Simulation summary

With r2SCAN ΔSCF on r2SCAN+rVV10 geometries, we obtain for a C atom (bonded to 3 H and In; one of 3 alike) of intact adsorbed InMe3 on Ru(0001)-(2×2) with 0.25 ML of O in hcp sites (surface concentration Γ = 0.99 nm⁻²) (remark: not checked against measurements; at best metastable, as a reacted form is lower) a core-level C 1s binding-energy shift (relative to C bonded to 3 H and In in gaseous InMe3, after adding the adsorbate-free surface's work function) of -1.60 eV, an initial-state part of the C 1s shift (relative to C bonded to 3 H and In in gaseous InMe3, after adding the adsorbate-free surface's work function) of 0.88 eV and a final-state (screening) part of the C 1s shift (relative to C bonded to 3 H and In in gaseous InMe3, after adding the adsorbate-free surface's work function) of -2.48 eV. Calculations on a C atom (in C6H15HfO3; bonded to H, O and 2 C; one of 2 alike) of the adsorbed product of the step O-Hf(OiPr)3* + H2O → O-Hf(OH)(OiPr)2* + iPrOH (earlier: Hf(OiPr)4 monomer binds at O-H and loses OiPr as iPrOH) on OH-terminated α-cristobalite SiO<sub>2</sub>(101) bearing 4.9 single Si–OH groups per square nanometer (surface concentration Γ = 0.61 nm⁻²) with PBEsol ΔSCF on r2SCAN+rVV10 geometries (remark: not checked against measurements; the product may have lower forms) yield a core-level C 1s binding-energy shift (relative to C bonded to H, O and 2 C in gaseous Hf(OiPr)4) of 0.21 eV. With PBEsol ΔSCF on r2SCAN+rVV10 geometries, we obtain for a C atom (in CO; bonded to O, and to 3 Mo of the surface) of reacted COS (split into CO (on Mo) and S (on Mo)) on pristine molybdenum (110) substrate (surface concentration Γ = 0.89 nm⁻²) (remark: not checked against measurements; other products may be lower) a core-level C 1s binding-energy shift (relative to C bonded to O and S in gaseous COS, after adding the adsorbate-free surface's work function) of -5.57 eV. With RPBE ΔSCF on r2SCAN+rVV10 geometries, we obtain for a C atom (in C4F5; bonded to 2 F and C, and to Si of the surface) of reacted hexafluorobutadiene (split into C4F5 (on Ni and Si) and F (on Si)) on bare NiSi(010), in the setting Pnma, whose b is the shortest axis (coverage 0.89 per nm²) (remark: not checked against measurements; the thin slab distorts; the surface is metastable, as it has a lower form; other products may be lower) a core-level C 1s binding-energy shift (relative to C bonded to 2 F and C in gaseous C4F6, after adding the adsorbate-free surface's work function) of -3.61 eV. Calculations on a C atom (in C2H5S; bonded to 2 H, C and S) of the adsorbed product of the step EtSH → SEt* + H* (EtSH dissociates at a bond to H) on pristine cobalt (0001) substrate (surface concentration Γ = 1.19 nm⁻²) with r2SCAN ΔSCF on r2SCAN+rVV10 geometries (remark: not checked against measurements; the product may have lower forms) yield a core-level C 1s binding-energy shift (relative to C bonded to 2 H, C and S in gaseous EtSH, after adding the adsorbate-free surface's work function) of -1.60 eV, an initial-state part of the C 1s shift (relative to C bonded to 2 H, C and S in gaseous EtSH, after adding the adsorbate-free surface's work function) of 1.31 eV and a final-state (screening) part of the C 1s shift (relative to C bonded to 2 H, C and S in gaseous EtSH, after adding the adsorbate-free surface's work function) of -2.91 eV. Calculations on a C atom (bonded to 2 H and O, and to Ir of the surface) of intact adsorbed HCHO on pristine iridium (111) substrate (surface concentration Γ = 0.98 nm⁻²) with RPBE ΔSCF on r2SCAN+rVV10 geometries (remark: not checked against measurements; at best metastable, as a reacted form is lower) yield a core-level C 1s binding-energy shift (relative to C bonded to 2 H and O in gaseous HCHO, after adding the adsorbate-free surface's work function) of -4.72 eV. With HSE06 ΔSCF on r2SCAN+rVV10 geometries, we obtain for a C atom (in C5H2F6O2; bonded to 2 C and O) of reacted hexafluoroacetylacetone (enol) (inserted into a surface Si-Si bond) on Si(100)(2×1) with 0.5 ML OH and 0.5 ML H paired on each dimer, with OH confined to one side of the row (surface concentration Γ = 0.85 nm⁻²) (remark: not checked against measurements; other products may be lower; less sure, as electrons probably drifted into a level that the hole pulls down) a core-level C 1s binding-energy shift (relative to C bonded to O and 2 C in gaseous Hhfac, 1.23, 1.43 and 1.54 Å from its heavy neighbours) of -3.31 eV. Calculations on Si on C's site next to a vacancy of C in 4H-SiC in P63mc (4H polytype, charge +2, on the C site with 4 Si at 1.89 Å, atom: C with 4 Si at 1.81 to 1.94 Å, 3.1 Å from the defect) with PBEsol ΔSCF on r2SCAN geometries (remark: such values missed their lab check) yield a core-level C 1s binding-energy shift (relative to the same site in the perfect crystal) of 1.04 eV and a core-level C 1s binding-energy shift (relative to the mean over C's sites in the perfect crystal) of 1.01 eV. Calculations on a C atom (in C3H9Si; bonded to 3 H and Si; one of 3 alike) of reacted SiMe3Cl (split into C3H9Si (on O) and Cl (on Zn)) on clean amorphous InGaZnO<sub>4</sub> (surface concentration Γ = 0.86 nm⁻²) with PBEsol ΔSCF on r2SCAN+rVV10 geometries (remark: not checked against measurements; one small patch, and a learned potential made the glass; other products may be lower) yield a core-level C 1s binding-energy shift (relative to C bonded to 3 H and Si in gaseous SiMe3Cl) of 0.00 eV. With r2SCAN ΔSCF on r2SCAN+rVV10 geometries, we obtain for a C atom (in C6H20N3Sn, which has no bond to the surface; bonded to 3 H and N; one of 6 alike) of reacted Sn(NMe2)4 (split into C6H20N3Sn (with H2 from the slab, with no bond to the surface) and C2H7N (with H from the slab, with no bond to the surface)) on (111) surface of TiN with a full oxygen overlayer where the next nitrogen layer would lie and hydrogen on every third oxygen atom (surface concentration Γ = 1.08 nm⁻²) (remark: not checked against measurements; an idealized termination; other products may be lower; the hole is probably overscreened in this small cell) a core-level C 1s binding-energy shift (relative to C bonded to 3 H and N in gaseous Sn(NMe2)4, after adding the adsorbate-free surface's work function) of -0.93 eV and a final-state (screening) part of the C 1s shift (relative to C bonded to 3 H and N in gaseous Sn(NMe2)4, after adding the adsorbate-free surface's work function) of -1.14 eV. Calculations on a C atom (bonded to 3 H and O) of intact adsorbed MeOH on bare InP(110) surface (surface concentration Γ = 0.68 nm⁻²) with HSE06 ΔSCF on r2SCAN+rVV10 geometries (remark: not checked against measurements) yield a core-level C 1s binding-energy shift (relative to C bonded to 3 H and O in gaseous MeOH) of -0.82 eV. With r2SCAN ΔSCF on r2SCAN+rVV10 geometries, we obtain for a C atom (bonded to 2 H, C and Ga; C-C 1.53 Å, C-Ga 1.98 Å) of intact adsorbed GaEt3 on bare (-111) surface of monoclinic HfO<sub>2</sub> (surface concentration Γ = 0.76 nm⁻²) (remark: not checked against measurements) a core-level C 1s binding-energy shift (relative to C bonded to 2 H, C and Ga in gaseous GaEt3) of -1.14 eV, an initial-state part of the C 1s shift (relative to C bonded to 2 H, C and Ga in gaseous GaEt3) of -0.16 eV and a final-state (screening) part of the C 1s shift (relative to C bonded to 2 H, C and Ga in gaseous GaEt3) of -0.98 eV. With PBEsol ΔSCF on r2SCAN+rVV10 geometries, we obtain for a C atom (in C3H9Si; bonded to 3 H and Si; one of 3 alike) of the adsorbed product of the step N-H* + SiMe3(NMe2) → N-SiMe3* + HNMe2 on amorphous Si3N4 with 4.3 NH2 and 4.3 NH per nm² (coverage 0.86 per nm²) (remark: not checked against measurements; one small patch, and a learned potential made the glass; the surface is metastable, as it has a lower form; the product may have lower forms) a core-level C 1s binding-energy shift (relative to C bonded to 3 H and Si in gaseous SiMe3(NMe2)) of -1.40 eV. Calculations on a C atom (in C3H9Si; bonded to 3 H and Si; one of 3 alike) of the adsorbed product of the step O-H* + SiMe3(NMe2) → O-SiMe3* + HNMe2 on hydroxylated anatase TiO<sub>2</sub> (001) facet with 4.7 singly coordinated OH groups per nm² (surface concentration Γ = 0.78 nm⁻²) with r2SCAN ΔSCF on r2SCAN+rVV10 geometries (remark: not checked against measurements; the real surface's full reconstruction is left out; the product may have lower forms) yield a core-level C 1s binding-energy shift (relative to C bonded to 3 H and Si in gaseous SiMe3(NMe2)) of -0.52 eV, an initial-state part of the C 1s shift (relative to C bonded to 3 H and Si in gaseous SiMe3(NMe2)) of 0.46 eV and a final-state (screening) part of the C 1s shift (relative to C bonded to 3 H and Si in gaseous SiMe3(NMe2)) of -0.98 eV. With HSE06 ΔSCF on r2SCAN+rVV10 geometries, we obtain for a C atom (in C10H14IrO4; bonded to H and 2 C; C-C 1.40 Å) of the adsorbed product of the step O-H* + Ir(acac)3 → O-Ir(acac)2* + Hacac on hydroxyl-terminated α-Al<sub>2</sub>O<sub>3</sub>(0001) at a bridging OH coverage of 15.3 nm⁻² (surface concentration Γ = 0.73 nm⁻²) (remark: not checked against measurements; the product may have lower forms) a core-level C 1s binding-energy shift (relative to C bonded to H and 2 C in gaseous Ir(acac)3) of -0.58 eV. With PBEsol ΔSCF on r2SCAN+rVV10 geometries, we obtain for a C atom (bonded to 3 H and C; one of 2 alike) of intact adsorbed iPrOH on bare cubic TaN(100), distorted (coverage 0.65 per nm²) (remark: not checked against measurements; the thin slab distorts; the surface is metastable, as it has a lower form; the slab is probably too thin, so it may be 0.4 eV off; the hole is probably overscreened in this small cell) a core-level C 1s binding-energy shift (relative to C bonded to 3 H and C in gaseous iPrOH, after adding the adsorbate-free surface's work function) of -1.17 eV.